Computed values

hybrid DFT (HSE06) run on Nb2O5 [Pnma, no. 62] finished: calculated energy gap = 4.34 eV; vs measured: Nb2O5 (phase not stated): band gap = 3.49 eV (approximate)
hybrid DFT (HSE06) run on Na3C26(BH4)2 [P3, no. 143] finished: calculated energy gap = 0.00 eV